Simulation summary

According to r2SCAN meta-GGA, AgCd2GaS4 (Pmn21) has a highest polar LO phonon frequency of 367 1/cm.